Calculated properties

crystal & space group & theory & hole mass 23° off [01$\bar{1}$] [m_e] & m$_h$* (12° from c*) [m_e] & hole eff. mass (5° from a) [m_e] \\
\hline
MnCr$_3$(PO$_4$)$_6$ & P1 & r2SCAN+U & 4.9 & 10 & 19 \\